Computed values

gas-phase dissociation WCl5(NEt2) → WCl4(NEt2) + Cl; B2GP-PLYP-D3(BJ)//ωB97X-D3(BJ) (remark: not checked against measurements); bond dissociation energy at 0 K 2.43 eV